Calculated properties

* rhombohedral In4SnSe2S6 (No. 160): r²SCAN+rVV10 modulus of rigidity 21 GPa, E 56 GPa
* orthorhombic BaLa2IrPdPt(010) (No. 63): r²SCAN+rVV10 work function φ 1.9 eV
* orthorhombic LaReO4(CO3) (No. 29): r²SCAN+rVV10 incompressibility 51 GPa
* monoclinic Al4TiO8 (No. 12): r2SCAN meta-GGA density 3.57 g/cm3, signed distance to the hull of all other phases (positive above) 21 meV atom⁻¹, energy of cohesion 6.50 eV/atom